Simulation summary

| Formula | Space group | Method | Remark | Result |
|---|---|---|---|---|
| monoclinic ordered CaZn0.5Cd0.5Si | C2/m | HSE06 | - | mean density of states in a window of roughly ±0.4 eV centred on EF 0.154 states/eV per atom; highest Γ-point phonon frequency of the simulation cell 319.6 cm⁻¹ |
| orthorhombic IrCo | Fddd | r2SCAN | - | mean density of states in a window of roughly ±0.4 eV centred on EF 1.112 states/eV per atom; spin polarization near EF -23.24 %; largest on-site spin moment 1.825 Bohr magnetons |
| tetragonal ordered Ba0.5Ca1.5Ag | P4mm | HISS | - | mean density of states in a window of roughly ±0.4 eV centred on EF 0.727 states/eV per atom |
| Co4GaAl2Sn | Pmmm | LDA (VWN) | - | mean density of states in a window of roughly ±0.4 eV centred on EF 0.619 states/eV per atom; spin polarization near EF 8.64 %; largest on-site spin moment 0.533 Bohr magnetons |
| orthorhombic TiGeTe4 | P2_12_12 | optB86b-vdW | - | mean density of states in a window of roughly ±0.4 eV centred on EF 0.591 states/eV per atom |
| orthorhombic IrGe | Pnma | r2SCAN | - | mean density of states in a window of roughly ±0.4 eV centred on EF 0.485 states/eV per atom; highest Γ-point phonon frequency of the simulation cell 263.6 cm⁻¹ |
| cubic AgCuBi | F-43m | WC | - | mean density of states in a window of roughly ±0.4 eV centred on EF 0.366 states/eV per atom |
| trigonal Ta2C | P-31m | LAK | - | mean density of states in a window of roughly ±0.4 eV centred on EF 0.333 states/eV per atom |
| tetragonal ordered In0.5Ga0.5As | P4/nmm | OFR2 | doubtful | mean density of states in a window of roughly ±0.4 eV centred on EF 0.361 states/eV per atom |
| orthorhombic La3YCo4 | Imm2 | r2SCAN | - | mean density of states in a window of roughly ±0.4 eV centred on EF 0.600 states/eV per atom; spin polarization near EF 9.56 %; highest Γ-point phonon frequency of the simulation cell 311.1 cm⁻¹; largest on-site spin moment 1.267 Bohr magnetons; alloy formation enthalpy from the P63/mmc parent compounds LaCo and YCo 3.835 meV atom⁻¹ |
| NbVNi4 | Cmmm | PBEsol | doubtful: it relaxed to a cell whose proportions differ from the given one's by over 8% | mean density of states in a window of roughly ±0.4 eV centred on EF 0.743 states/eV per atom; highest Γ-point phonon frequency of the simulation cell 281.5 cm⁻¹; alloy formation enthalpy from the I4/mmm parent compounds NbNi2 and VNi2 18.65 meV atom⁻¹ |
| monoclinic Sr2Ni2In3Sn3 | C2 | r2SCAN+rVV10 | - | mean density of states in a window of roughly ±0.4 eV centred on EF 0.400 states/eV per atom; alloy formation enthalpy from the I4mm parent compounds SrNiSn3 and SrNiIn3 -18.70 meV atom⁻¹ |